{"formula": "hexagonal Fe2AcH6", "sg": "No. 191", "xc": "the RPA on the volume (on r2SCAN's orbitals)", "RPA equilibrium volume [Å³/atom]": 9.27}
{"formula": "A15 IrMo3", "case": "(110) surface", "xc": "DFT-LDA", "surface energy σ [J/m²]": 3.35}
{"formula": "tetragonal Co3Fe2Mn", "sg": "No. 123", "xc": "revTPSS", "heat of formation [eV atom⁻¹]": -0.10}
{"formula": "orthorhombic Mo3ZrB2C2", "sg": "No. 38", "xc": "r2SCAN meta-GGA", "density ρ [g/cm^3]": 8.02, "E_hull (compound itself excluded from the hull) [meV per atom]": 63, "E_coh [eV atom⁻¹]": 6.77, "density of states at the Fermi level [per eV per atom]": 0.32}
{"formula": "orthorhombic SbHPOCl3F6", "sg": "No. 62", "xc": "diffusion Monte Carlo on cohesion (with LDA's fixed nodes)", "DMC atomization energy per atom [eV atom⁻¹]": 3.40}
{"formula": "monoclinic BaN3Cl", "sg": "No. 11", "xc": "r2SCAN meta-GGA", "magnetic moment [Bohr magnetons per atom]": 0.00}
{"formula": "monoclinic Ir5Mn", "sg": "No. 12", "xc": "r2SCAN meta-GGA", "density ρ [g/cm^3]": 20.03, "E_hull (compound itself excluded from the hull) [meV per atom]": 31, "E_coh [eV atom⁻¹]": 6.62, "density of states at the Fermi level [per eV per atom]": 0.86}
{"formula": "tetragonal WZrSc2O8", "sg": "No. 82", "xc": "DD-r2SCANH with spin-orbit coupling", "smallest vertical gap relative to the band gap E_g, both from DD-r2SCANH [eV]": 0.18}
{"formula": "trigonal Co4Fe3Ge2", "sg": "No. 164", "xc": "r2SCAN meta-GGA", "cell volume per atom [Å³/atom]": 11.6}
{"formula": "orthorhombic BeMgSe2", "sg": "No. 33", "xc": "r2SCAN meta-GGA", "cell volume per atom [Å³/atom]": 21.4}
{"formula": "tetragonal RhNa4O4", "sg": "No. 87", "xc": "r2SCAN meta-GGA", "compression modulus [GPa]": 50}
{"formula": "orthorhombic Mn5Ge", "sg": "No. 65", "xc": "r2SCAN meta-GGA", "remark": "the magnetic order is undecided", "magnetic moment [Bohr magnetons per atom]": 0.40}